First-principles data

According to LDA, orthorhombic Ge1 Mg3 Si1 (space group #26) (remark: doubtful: it includes the strain energy of another functional's geometry) has an energy of mixing from Mg3Si2 and Mg3Ge2 in the P4/mbm structure of 3.868 meV/atom.